{"compound": "TaRuSi", "space_group": "Ima2", "system": "r²SCAN geometry, c < a < b setting", "method": "r²SCAN + Boltzmann transport with a constant mean free path", "remark": "not checked against measurements", "relative resistivity change in a transverse magnetic field (orbital effect, averaged over three axes, B times mean free path of 100 T nm) [%]": 2.9, "relative resistivity change in a transverse magnetic field (orbital effect, averaged over three axes, B times mean free path of 1000 T nm) [%]": 98, "longitudinal orbital MR (three-axis average, field × mean free path = 100 T nm) [%]": 0.89, "longitudinal orbital MR (three-axis average, field × mean free path = 1000 T nm) [%]": 19}
{"compound": "half-Heusler MgPdSb", "space_group": "F-43m", "system": "r2SCAN structure", "method": "PBEsol + Boltzmann transport with a constant mean free path", "remark": "not checked against measurements", "relative resistivity change in a transverse magnetic field (orbital effect, averaged over three axes, B times mean free path of 100 T nm) [%]": 0.80, "relative resistivity change in a transverse magnetic field (orbital effect, averaged over three axes, B times mean free path of 1000 T nm) [%]": 21, "longitudinal orbital MR (three-axis average, field × mean free path = 100 T nm) [%]": 0.98, "longitudinal orbital MR (three-axis average, field × mean free path = 1000 T nm) [%]": 20}
{"compound": "β-NbPt3", "system": "r2SCAN-optimized geometry with lattice parameters a < b < c", "method": "r²SCAN+SOC + Boltzmann transport with a constant mean free path", "remark": "not checked against measurements", "relative resistivity change in a transverse magnetic field (orbital effect, averaged over three axes, B times mean free path of 100 T nm) [%]": 1.4, "relative resistivity change in a transverse magnetic field (orbital effect, averaged over three axes, B times mean free path of 1000 T nm) [%]": 49, "longitudinal orbital MR (three-axis average, field × mean free path = 100 T nm) [%]": 0.63, "longitudinal orbital MR (three-axis average, field × mean free path = 1000 T nm) [%]": 19}
{"compound": "Zr2Al", "space_group": "I4/mcm", "system": "r2SCAN structure", "method": "r²SCAN+SOC + Boltzmann transport with a constant mean free path", "remark": "not checked against measurements", "relative resistivity change in a transverse magnetic field (orbital effect, averaged over three axes, B times mean free path of 100 T nm) [%]": 2.9, "relative resistivity change in a transverse magnetic field (orbital effect, averaged over three axes, B times mean free path of 1000 T nm) [%]": 61, "longitudinal orbital MR (three-axis average, field × mean free path = 100 T nm) [%]": 1.4, "longitudinal orbital MR (three-axis average, field × mean free path = 1000 T nm) [%]": 20}
{"compound": "BaPb3", "space_group": "R-3m", "system": "geometry optimized at the r²SCAN level", "method": "LAK + Boltzmann transport with a constant mean free path", "remark": "not checked against measurements", "relative resistivity change in a transverse magnetic field (orbital effect, averaged over three axes, B times mean free path of 100 T nm) [%]": 7.1, "relative resistivity change in a transverse magnetic field (orbital effect, averaged over three axes, B times mean free path of 1000 T nm) [%]": 130, "longitudinal orbital MR (three-axis average, field × mean free path = 100 T nm) [%]": 3.8, "longitudinal orbital MR (three-axis average, field × mean free path = 1000 T nm) [%]": 46}
{"compound": "La2Te5", "space_group": "Cmcm", "system": "structure optimized with r2SCAN, axes chosen so that b > c > a", "method": "HSE06 + Boltzmann transport with a constant mean free path", "remark": "not checked against measurements; without dispersion, so weakly bound layers or chains may lie too far apart", "relative resistivity change in a transverse magnetic field (orbital effect, averaged over three axes, B times mean free path of 100 T nm) [%]": 3.4, "relative resistivity change in a transverse magnetic field (orbital effect, averaged over three axes, B times mean free path of 1000 T nm) [%]": 190, "longitudinal orbital MR (three-axis average, field × mean free path = 100 T nm) [%]": 5.6, "longitudinal orbital MR (three-axis average, field × mean free path = 1000 T nm) [%]": 23}
{"compound": "Li2AgSn", "space_group": "Fm-3m", "system": "geometry optimized at the r²SCAN level", "method": "r²SCAN + Boltzmann transport with a constant mean free path", "remark": "not checked against measurements; the lattice has imaginary phonons at 295 K in one or more functionals", "relative resistivity change in a transverse magnetic field (orbital effect, averaged over three axes, B times mean free path of 100 T nm) [%]": 0.62, "relative resistivity change in a transverse magnetic field (orbital effect, averaged over three axes, B times mean free path of 1000 T nm) [%]": 29, "longitudinal orbital MR (three-axis average, field × mean free path = 100 T nm) [%]": 0.30, "longitudinal orbital MR (three-axis average, field × mean free path = 1000 T nm) [%]": 13}
{"compound": "Hf3Cu4Ge2", "space_group": "P-62m", "system": "geometry optimized at the r²SCAN level", "method": "LAK + Boltzmann transport with a constant mean free path", "remark": "not checked against measurements", "relative resistivity change in a transverse magnetic field (orbital effect, averaged over three axes, B times mean free path of 100 T nm) [%]": 2.4, "relative resistivity change in a transverse magnetic field (orbital effect, averaged over three axes, B times mean free path of 1000 T nm) [%]": 58, "longitudinal orbital MR (three-axis average, field × mean free path = 100 T nm) [%]": 0.81, "longitudinal orbital MR (three-axis average, field × mean free path = 1000 T nm) [%]": 13}
{"compound": "Pt3Tl2", "space_group": "P6_3/mmc", "system": "geometry optimized at the r²SCAN level", "method": "r²SCAN+SOC + Boltzmann transport with a constant mean free path", "remark": "not checked against measurements", "relative resistivity change in a transverse magnetic field (orbital effect, averaged over three axes, B times mean free path of 100 T nm) [%]": 4.5, "relative resistivity change in a transverse magnetic field (orbital effect, averaged over three axes, B times mean free path of 1000 T nm) [%]": 110, "longitudinal orbital MR (three-axis average, field × mean free path = 100 T nm) [%]": 1.2, "longitudinal orbital MR (three-axis average, field × mean free path = 1000 T nm) [%]": 11}
{"compound": "LaNiSn", "space_group": "Pnma", "system": "structure optimized with r2SCAN, axes chosen so that a > c > b", "method": "r²SCAN + Boltzmann transport with a constant mean free path", "remark": "not checked against measurements", "relative resistivity change in a transverse magnetic field (orbital effect, averaged over three axes, B times mean free path of 100 T nm) [%]": 2.3, "relative resistivity change in a transverse magnetic field (orbital effect, averaged over three axes, B times mean free path of 1000 T nm) [%]": 57, "longitudinal orbital MR (three-axis average, field × mean free path = 100 T nm) [%]": 1.4, "longitudinal orbital MR (three-axis average, field × mean free path = 1000 T nm) [%]": 27}
{"compound": "LuCoGa5", "space_group": "P4/mmm", "system": "geometry optimized at the r²SCAN level", "method": "PBEsol + Boltzmann transport with a constant mean free path", "remark": "not checked against measurements", "relative resistivity change in a transverse magnetic field (orbital effect, averaged over three axes, B times mean free path of 100 T nm) [%]": 1.6, "relative resistivity change in a transverse magnetic field (orbital effect, averaged over three axes, B times mean free path of 1000 T nm) [%]": 41, "longitudinal orbital MR (three-axis average, field × mean free path = 100 T nm) [%]": 0.41, "longitudinal orbital MR (three-axis average, field × mean free path = 1000 T nm) [%]": 9.1}
{"compound": "La4C5Cl2", "space_group": "C2/m", "system": "structure optimized with r2SCAN, axes chosen so that a > c > b", "method": "r²SCAN + Boltzmann transport with a constant mean free path", "remark": "not checked against measurements", "relative resistivity change in a transverse magnetic field (orbital effect, averaged over three axes, B times mean free path of 100 T nm) [%]": 5.9, "relative resistivity change in a transverse magnetic field (orbital effect, averaged over three axes, B times mean free path of 1000 T nm) [%]": 100, "longitudinal orbital MR (three-axis average, field × mean free path = 100 T nm) [%]": 3.0, "longitudinal orbital MR (three-axis average, field × mean free path = 1000 T nm) [%]": 38}
{"compound": "Nb", "space_group": "Im-3m", "system": "r2SCAN structure", "method": "LAK + Boltzmann transport with a constant mean free path", "remark": "not checked against measurements", "relative resistivity change in a transverse magnetic field (orbital effect, averaged over three axes, B times mean free path of 100 T nm) [%]": 0.17, "relative resistivity change in a transverse magnetic field (orbital effect, averaged over three axes, B times mean free path of 1000 T nm) [%]": 9.0, "longitudinal orbital MR (three-axis average, field × mean free path = 100 T nm) [%]": 0.082, "longitudinal orbital MR (three-axis average, field × mean free path = 1000 T nm) [%]": 2.9}
{"compound": "NbPSe", "space_group": "Immm", "system": "r2SCAN structure, axes a < b < c", "method": "HSE06 + Boltzmann transport with a constant mean free path", "remark": "not checked against measurements", "relative resistivity change in a transverse magnetic field (orbital effect, averaged over three axes, B times mean free path of 100 T nm) [%]": 1.0, "relative resistivity change in a transverse magnetic field (orbital effect, averaged over three axes, B times mean free path of 1000 T nm) [%]": 49, "longitudinal orbital MR (three-axis average, field × mean free path = 100 T nm) [%]": 0.17, "longitudinal orbital MR (three-axis average, field × mean free path = 1000 T nm) [%]": 6.7}
{"compound": "Li2CdGe", "space_group": "Fm-3m", "system": "r2SCAN structure", "method": "r²SCAN+SOC + Boltzmann transport with a constant mean free path", "remark": "not checked against measurements; the lattice has imaginary phonons at 295 K in one or more functionals", "relative resistivity change in a transverse magnetic field (orbital effect, averaged over three axes, B times mean free path of 100 T nm) [%]": 1.2, "relative resistivity change in a transverse magnetic field (orbital effect, averaged over three axes, B times mean free path of 1000 T nm) [%]": 34, "longitudinal orbital MR (three-axis average, field × mean free path = 100 T nm) [%]": 0.76, "longitudinal orbital MR (three-axis average, field × mean free path = 1000 T nm) [%]": 13}
{"compound": "LaMg4Cu", "space_group": "P-62m", "system": "geometry optimized at the r²SCAN level", "method": "PBEsol + Boltzmann transport with a constant mean free path", "remark": "not checked against measurements", "relative resistivity change in a transverse magnetic field (orbital effect, averaged over three axes, B times mean free path of 100 T nm) [%]": 4.3, "relative resistivity change in a transverse magnetic field (orbital effect, averaged over three axes, B times mean free path of 1000 T nm) [%]": 93, "longitudinal orbital MR (three-axis average, field × mean free path = 100 T nm) [%]": 2.5, "longitudinal orbital MR (three-axis average, field × mean free path = 1000 T nm) [%]": 37}
{"compound": "Mg3Pd", "space_group": "P6_3cm", "system": "geometry optimized at the r²SCAN level", "method": "LAK + Boltzmann transport with a constant mean free path", "remark": "not checked against measurements", "relative resistivity change in a transverse magnetic field (orbital effect, averaged over three axes, B times mean free path of 100 T nm) [%]": 11, "relative resistivity change in a transverse magnetic field (orbital effect, averaged over three axes, B times mean free path of 1000 T nm) [%]": 160, "longitudinal orbital MR (three-axis average, field × mean free path = 100 T nm) [%]": 5.3, "longitudinal orbital MR (three-axis average, field × mean free path = 1000 T nm) [%]": 50}
{"compound": "SrCu4As2", "space_group": "R-3m", "system": "r2SCAN structure", "method": "PBEsol + Boltzmann transport with a constant mean free path", "remark": "not checked against measurements", "relative resistivity change in a transverse magnetic field (orbital effect, averaged over three axes, B times mean free path of 100 T nm) [%]": 1.3, "relative resistivity change in a transverse magnetic field (orbital effect, averaged over three axes, B times mean free path of 1000 T nm) [%]": 39, "longitudinal orbital MR (three-axis average, field × mean free path = 100 T nm) [%]": 0.58, "longitudinal orbital MR (three-axis average, field × mean free path = 1000 T nm) [%]": 19}
{"compound": "LiAu3Sn4", "space_group": "P6_3mc", "system": "geometry optimized at the r²SCAN level", "method": "r²SCAN + Boltzmann transport with a constant mean free path", "remark": "not checked against measurements", "relative resistivity change in a transverse magnetic field (orbital effect, averaged over three axes, B times mean free path of 100 T nm) [%]": 1.9, "relative resistivity change in a transverse magnetic field (orbital effect, averaged over three axes, B times mean free path of 1000 T nm) [%]": 43, "longitudinal orbital MR (three-axis average, field × mean free path = 100 T nm) [%]": 0.63, "longitudinal orbital MR (three-axis average, field × mean free path = 1000 T nm) [%]": 9.1}
{"compound": "La3Pt4Zn4", "space_group": "Immm", "system": "r2SCAN-optimized geometry with lattice parameters a < b < c", "method": "r²SCAN + Boltzmann transport with a constant mean free path", "remark": "not checked against measurements", "relative resistivity change in a transverse magnetic field (orbital effect, averaged over three axes, B times mean free path of 100 T nm) [%]": 3.0, "relative resistivity change in a transverse magnetic field (orbital effect, averaged over three axes, B times mean free path of 1000 T nm) [%]": 62, "longitudinal orbital MR (three-axis average, field × mean free path = 100 T nm) [%]": 1.6, "longitudinal orbital MR (three-axis average, field × mean free path = 1000 T nm) [%]": 23}
{"compound": "LuB2C2", "space_group": "P4/mbm", "system": "geometry optimized at the r²SCAN level", "method": "PBEsol + Boltzmann transport with a constant mean free path", "remark": "not checked against measurements", "relative resistivity change in a transverse magnetic field (orbital effect, averaged over three axes, B times mean free path of 100 T nm) [%]": 0.83, "relative resistivity change in a transverse magnetic field (orbital effect, averaged over three axes, B times mean free path of 1000 T nm) [%]": 20, "longitudinal orbital MR (three-axis average, field × mean free path = 100 T nm) [%]": 0.27, "longitudinal orbital MR (three-axis average, field × mean free path = 1000 T nm) [%]": 8.9}
{"compound": "CaZn2", "space_group": "P63/mmc", "system": "r2SCAN structure", "method": "PBEsol + Boltzmann transport with a constant mean free path", "remark": "not checked against measurements", "relative resistivity change in a transverse magnetic field (orbital effect, averaged over three axes, B times mean free path of 100 T nm) [%]": 2.9, "relative resistivity change in a transverse magnetic field (orbital effect, averaged over three axes, B times mean free path of 1000 T nm) [%]": 59, "longitudinal orbital MR (three-axis average, field × mean free path = 100 T nm) [%]": 1.2, "longitudinal orbital MR (three-axis average, field × mean free path = 1000 T nm) [%]": 16}
{"compound": "LiCaSi2", "space_group": "Pnma", "system": "r2SCAN-optimized geometry with lattice parameters b < a < c", "method": "HSE06 + Boltzmann transport with a constant mean free path", "remark": "not checked against measurements", "relative resistivity change in a transverse magnetic field (orbital effect, averaged over three axes, B times mean free path of 100 T nm) [%]": 0.54, "relative resistivity change in a transverse magnetic field (orbital effect, averaged over three axes, B times mean free path of 1000 T nm) [%]": 22, "longitudinal orbital MR (three-axis average, field × mean free path = 100 T nm) [%]": 0.17, "longitudinal orbital MR (three-axis average, field × mean free path = 1000 T nm) [%]": 5.0}
{"compound": "TiGeSb", "space_group": "P4/nmm", "system": "geometry optimized at the r²SCAN level", "method": "r²SCAN+SOC + Boltzmann transport with a constant mean free path", "remark": "not checked against measurements", "relative resistivity change in a transverse magnetic field (orbital effect, averaged over three axes, B times mean free path of 100 T nm) [%]": 1.3, "relative resistivity change in a transverse magnetic field (orbital effect, averaged over three axes, B times mean free path of 1000 T nm) [%]": 41, "longitudinal orbital MR (three-axis average, field × mean free path = 100 T nm) [%]": 0.46, "longitudinal orbital MR (three-axis average, field × mean free path = 1000 T nm) [%]": 14}